With ωB97X-D3(BJ), we obtain for the transition state of the gas-phase oxidative addition CoCp(CO) + SiH2Cl2 → Co(SiH2Cl)CpCl(CO) (triplet pathway) a Si-Cl distance (breaking bond) of 2.27 Å, a Si-Cl Mayer bond order (breaking bond) of 0.66, a Co-Si distance (forming bond) of 2.34 Å, a Co-Si Mayer bond order (forming bond) of 0.56, a Co-Cl distance (forming bond) of 2.41 Å and a Co-Cl Mayer bond order (forming bond) of 0.50.

Calculations on an In atom (bonded to 5 O; 3.19 Å from the defect) at an O vacancy holding one H (charge +1; as H on metal; the missing O was bonded to 2 In and 1 Ga; nearest metals Ga at 1.7 Å, In at 2.2 Å, In at 2.3 Å, Zn at 2.7 Å and Zn at 3.5 Å) in a-In–Ga–Zn–O with cation ratio In:Ga:Zn = 4:2:3 with HSE06 on r2SCAN geometries (remark: such values missed their lab check, which had only other elements; a learned potential made the glass) yield a quadrupole coupling C_Q of ¹¹⁵In of 222 MHz.

With ωB97M-V/SMD//B3LYP-D4, we obtain for the aqueous cleavage of the Si-O bond of Si(CH2NH2)(OH)2-OSiH3 (a cluster model of a low-k film or a silane's monolayer) by HF2⁻ (associative pathway, 3 additional explicit waters, etchant concentration 1 mol/L) (remark: this method missed its lab check) an electronic energy of the reactant complex relative to the separated reactants of -113.5 kJ/mol, an electronic energy of the first transition state relative to the separated reactants (Si-F forms) of -89.8 kJ/mol, an electronic energy of the intermediate relative to the separated reactants (adduct) of -112.1 kJ/mol, an electronic energy of the second transition state relative to the separated reactants (Si-O breaks) of -67.1 kJ/mol and an electronic energy of the product complex relative to the separated reactants of -95.2 kJ/mol.

Calculations on NF3 adsorbed on the clean β-Ga2O3(010) surface (coverage 0.73 per nm², reacted: split into NO (with O from the surface, unbound) and 3 × F (on Ga), 3 F-N bonds opened) with RPBE-D3//r2SCAN+rVV10 (remark: not checked against measurements; the surface is metastable, as it has a lower form; other products may be lower) yield a reactive adsorption energy from the gas (negative if exothermic) of -6.75 eV.

Calculations on HCHO* → CH2* + O* on the Ni/Si-terminated NiSi(010) surface (lattice parameters b < a < c) with optB88-vdW//rev-vdW-DF2 (remark: the same calculation in rev-vdW-DF2 missed its lab check) yield an activation barrier from the adsorbed reactant of 1.30 eV and an energy of the transition state relative to the gas-phase reactant of -1.07 eV.

With ωB97M-V/SMD//B3LYP-D4, we obtain for the aqueous cleavage of the As-O bond of As(OH)2-OAs(OH)2 (a cluster model of the native oxide of a III-V compound of As) by HF2⁻ (explicit solvation by 3 extra waters, 1 molar etchant, direct channel, not via an adduct) (remark: this method missed its lab check) a Gibbs energy barrier at 25 °C (largest rise from the reactants or any minimum reached first) of 58.8 kJ/mol, a log10 of the Eyring rate per bond in s⁻¹ (25 °C, 1 mol/L of etchant) of 2.5 and a log10 of the second-order Eyring rate constant per bond in L mol⁻¹ s⁻¹ (25 °C, dilute limit) of 2.5.

Calculations on Gd,Ce-codoped polar orthorhombic (Pca2_1) Hf0.5Zr0.5O2 with Gd on 6.25% and Ce on 3.12% of the cation sites and compensating vacancies on 1.56% of the O sites (zero stress, single Zr15Hf14Gd2CeO63 SQS, homogeneous polarization switching via the tetragonal phase) with PBEsol (remark: not checked against measurements) yield a switching barrier of 43.3 meV per formula unit, an energy of the reversed state relative to the start, with the dopants left in place of 27.0 meV per formula unit and a spontaneous polarization (half the charge switched along c) of 46.7 μC/cm².

With r2SCAN on r2SCAN+rVV10 geometries, we obtain for a surface Si atom (bonded to 4 O; 2.3 Å below the surface's top heavy atom; one of 4 alike) of α-cristobalite SiO2(101) surface with 4.9 single silanol groups per nm² a Bader charge of Si (ground state) of 3.24 e and a Bader charge of Si (with the core hole, counting its charge) of 3.52 e.

With RPBE on rescaled rev-vdW-DF2 geometries, we obtain for I in place of one Al atom 2.7 Å below the Al-terminated γ-TiAl(110) surface (indices of the four-atom cell) (remark: the same calculation in rev-vdW-DF2 missed its lab check on pure metals) a substitution energy (I taken from gaseous HI minus ½ H2, Al returned to solid Al) of 2.98 eV and a segregation energy (from the like site 5.5 Å deep, negative if this site is favored) of 0.01 eV.

Calculations on tetragonal Co2HfSi2 (I4/mmm, no. 139) (structure optimized with r2SCAN) with r2SCAN + spin-orbit coupling + Boltzmann transport with a constant mean free path (remark: not checked against measurements) yield a transverse orbital magnetoresistance Δρ/ρ (averaged over three axes, with field times mean free path at 100 T nm) of 0.73 %, a transverse orbital magnetoresistance Δρ/ρ (averaged over three axes, with field times mean free path at 1000 T nm) of 29 %, a longitudinal orbital magnetoresistance Δρ/ρ (averaged over three axes, with field times mean free path at 100 T nm) of 0.25 % and a longitudinal orbital magnetoresistance Δρ/ρ (averaged over three axes, with field times mean free path at 1000 T nm) of 8.3 %.

With r2SCAN+rVV10, we obtain for one He atom in organosilicate glass (SiCOH) with CH3/Si = 2/3 (Si27C18O45H54 model) (passing through the bottleneck of one cell (ring of 13 Si and 13 O), centred 1.48 Å from the nearest atom of the undeformed glass, tightest contact He to H at 2.21 Å) (remark: not checked against measurements; the glass is a bond-switching model) a barrier to permeation (highest point of the easiest path through the glass, relative to the free gas) of 0.15 eV, a barrier to diffusion (highest point of the easiest path through the glass, relative to the lowest site) of 0.20 eV and a zero-point correction to the barrier to permeation of 0.03 eV.

With transition-state theory on HSE06-D3(BJ)//r2SCAN+rVV10, we obtain for the reaction O-H* + Ru(C6H6)(chd) → O-Ru(chd)(C6H6·H)* (Ru(C6H6)(chd) = (benzene)(1,3-cyclohexadiene)ruthenium) on amorphous Al2O3 with 7.2 OH per nm² (1.11 nm² cell, gas at 10 Pa) (remark: r2SCAN+rVV10 missed its lab check on sticking probabilities; a lower path may exist; includes a surface proton's move; one patch of a glass that a learned potential made; the slab has a lower form; with estimated vibrations) a log10 of the rate constant of the reaction from the adsorbed state in s⁻¹ (250 °C) of -9.8.

Calculations on an O atom (bonded to 1 In and 2 Ga at 1.79 to 2.26 Å) in a-InGaZnO4 at a low density of 5.24 g/cm³ (melt-quench model no. 3, without defects) with HSE06 on r2SCAN geometries (remark: such values missed their lab check; a learned potential made the glass) yield a quadrupole coupling C_Q of ¹⁷O of -5.58 MHz.

Calculations on the mean line of the regular O atoms inside the amorphous HfO2 in a stack of amorphous In2O3 capped with amorphous HfO2 with r2SCAN ΔSCF on HSE06 geometries (remark: one small model of the interface; includes this model's interface dipole) yield a core-level O 1s binding energy (from the valence band maximum of amorphous In2O3, calibrated to one measured line) of 528.35 eV.

Calculations on the (750) cubic Ta surface (Im-3m, no. 229) (miscut from (110), without reconstruction) with RPBE on rescaled PBEsol geometries (remark: not checked against measurements) yield a work function of 4.3 eV. Experimentally, Ta (A2, Im-3m) has a work function of 4.1 eV.

With r2SCAN, we obtain for an O atom (neighbours Ga at 1.84 Å (which has 4 O), Ga at 1.87 Å (3 O), Zn at 2.03 Å (4 O); 3.14 Å from the defect) at an O vacancy holding one H (charge 0; as H on metal; the missing O was bonded to 2 Ga and 1 Zn; nearest metals Ga at 1.9 Å, Ga at 1.9 Å, Zn at 2.0 Å, Ga at 3.6 Å and Ga at 3.6 Å) in gallium zinc oxide (amorphous, 1 Ga per 1 Zn) (remark: not checked against measurements; a learned potential made the glass; it may ionize in a larger cell; this form is never the stable one in HSE06) an isotropic ¹⁷O hyperfine coupling of -99.0 MHz, a principal ¹⁷O hyperfine value (smallest in size) of -86.0 MHz, a principal ¹⁷O hyperfine value (middle in size) of -87.0 MHz and a principal ¹⁷O hyperfine value (largest in size) of -124 MHz.